Calculated properties

The reaction [C4H9O3P]H* + Hf(OtBu)4 → [C4H9O3P]Hf(OtBu)3* + tBuOH (Hf(OtBu)4 = tetrakis(tert-butoxo)hafnium) at a full inhibitor layer of butylphosphonic acid (bound by BuPO3H2 + OH* → PC4H10O3* + H2O; 3.4 per nm²) on a-SiO2 (4.1 OH/nm²) (1.45 nm² surface unit cell, gas-phase pressure of 10 Pa) was studied in transition-state theory on r2SCAN+rVV10 (remark: not checked against measurements; a chelated product may be lower; crowded by its periodic images; from a constrained structure, not a true saddle; one patch of a glass that a learned potential made; the slab has a lower form; the top may be a constrained point on the way into the layer; with estimated vibrations), where its log10 of the net rate per site in s⁻¹ at 150 °C, ignoring competing reactions equals -2.3, its log10 of the net rate per site in s⁻¹ at 250 °C, ignoring competing reactions equals -3.5 and its log10 of the net rate per site in s⁻¹ at 350 °C, ignoring competing reactions equals -4.2.
The reaction Hf(NEtMe)4 → HfC12H32N4(H)* (in which the surface's O-H bond parts, with what it took from the surface in brackets; Hf(NEtMe)4 = tetrakis(ethylmethylamido)hafnium) at a full inhibitor layer of acetic acid (bound by AcOH + OH* → C2H3O2* + H2O; 6.7 per nm²), less one molecule per cell, on amorphous HfO2 with 6.7 OH per nm² (1.19 nm² cell, gas at 10 Pa) was studied in transition-state theory on HSE06-D3(BJ)//r2SCAN+rVV10 (remark: not checked against measurements; crowded by its periodic images; one patch of a glass that a learned potential made; the product can fall back, so it assumes a further step that takes 1 s; with estimated vibrations), where its log10 of the net rate per site in s⁻¹ at 150 °C, ignoring competing reactions equals -8.3, its log10 of the net rate per site in s⁻¹ at 250 °C, ignoring competing reactions equals -8.0 and its log10 of the net rate per site in s⁻¹ at 350 °C, ignoring competing reactions equals -8.2.
The reaction [C4H7O]* + Hf(NEtMe)4 → NEtMe* + [C4H7O]Hf(NEtMe)3* (Hf(NEtMe)4 = tetrakis(ethylmethylamido)hafnium) at a full inhibitor layer of butanal (bound by butanal → C4H7O* + ½ H2; 3.8 per nm²), less one molecule per cell, on bare Ru(0001) (1.57 nm² cell, gas at 10 Pa) was studied in transition-state theory on rev-vdW-DF2//r2SCAN+rVV10 (remark: not checked against measurements; the product can fall back, so it assumes a further step that takes 1 s; with estimated vibrations), where its log10 of the net rate per site in s⁻¹ at 150 °C, ignoring competing reactions equals -9.1, its log10 of the net rate per site in s⁻¹ at 250 °C, ignoring competing reactions equals -8.9 and its log10 of the net rate per site in s⁻¹ at 350 °C, ignoring competing reactions equals -10.4.
The reaction Hf(NEtMe)4 → C12H31HfN4* + H* (by C-H scission; Hf(NEtMe)4 = tetrakis(ethylmethylamido)hafnium) at a full inhibitor layer of aniline (bound by aniline → C6H6N* + ½ H2; 2.0 per nm²), less one molecule per cell, on clean W(110) (1.48 nm² surface unit cell, gas-phase pressure of 10 Pa) was studied in transition-state theory on optB88-vdW//r2SCAN+rVV10 (remark: not checked against measurements; an unconfirmed saddle; assumes that the H is carried off; with estimated vibrations), where its log10 of the net rate per site in s⁻¹ at 150 °C, ignoring competing reactions equals 4.1, its log10 of the net rate per site in s⁻¹ at 250 °C, ignoring competing reactions equals 4.1 and its log10 of the net rate per site in s⁻¹ at 350 °C, ignoring competing reactions equals 3.8.
Within transition-state theory on optB88-vdW//r2SCAN+rVV10, the reaction N-H* + Hf(OtBu)4 → N-Hf(OtBu)3* + tBuOH (Hf(OtBu)4 = tetrakis(tert-butoxo)hafnium) at a full inhibitor layer of acetic acid (bound by AcOH + NH2* → C2H3O2* + NH3; 4.3 per nm²) on amorphous Si3N4, surface groups: 4.3 NH2/nm² + 4.3 NH/nm² (1.16 nm² surface unit cell, gas-phase pressure of 10 Pa) (remark: not checked against measurements; crowded by its periodic images; from a constrained structure, not a true saddle; its edge-sharing tetrahedra may be unusually reactive; one patch of a glass that a learned potential made; the slab has a lower form; with estimated vibrations) is found to have a log10 of the net rate per site in s⁻¹ at 150 °C, ignoring competing reactions of -21.9, a log10 of the net rate per site in s⁻¹ at 250 °C, ignoring competing reactions of -19.1 and a log10 of the net rate per site in s⁻¹ at 350 °C, ignoring competing reactions of -17.1.
The reaction Mo(CO)6 → Mo(CO)5* + CO at a full inhibitor layer of butylphosphonic acid (bound by BuPO3H2 + OH* → PC4H10O3* + H2O; 5.4 per nm²), less one molecule per cell, on a-Al2O3 (7.2 OH/nm²) (1.11 nm² surface unit cell, gas-phase pressure of 10 Pa) was studied in transition-state theory on ωB97M-V//r2SCAN+rVV10 (remark: not checked against measurements; from a constrained structure, not a true saddle; one patch of a glass that a learned potential made; the final products' energy is unknown; the reference layer relaxed to a lower form; the slab has a lower form; with estimated vibrations), where its log10 of the net rate per site in s⁻¹ at 150 °C, ignoring competing reactions equals -52.0, its log10 of the net rate per site in s⁻¹ at 250 °C, ignoring competing reactions equals -42.1 and its log10 of the net rate per site in s⁻¹ at 350 °C, ignoring competing reactions equals -35.4.
Within transition-state theory on r2SCAN+rVV10, the reaction Ru(chd)(CO)3 → Ru(chd)(CO)2* + CO (Ru(chd)(CO)3 = tricarbonyl(1,3-cyclohexadiene)ruthenium) on O-terminated TiN(111) with 1 ML O on the sites of the next N layer and H on 1/3 of the O atoms (0.93 nm² surface unit cell, gas-phase pressure of 10 Pa) (remark: this method missed its lab check on sticking probabilities) is found to have a log10 of the net rate per site in s⁻¹ at 150 °C, ignoring competing reactions of -10.3, a log10 of the net rate per site in s⁻¹ at 250 °C, ignoring competing reactions of -8.3, a log10 of the net rate per site in s⁻¹ at 350 °C, ignoring competing reactions of -6.9 and a log10 of the net rate per site in s⁻¹ at 450 °C, ignoring competing reactions of -5.8.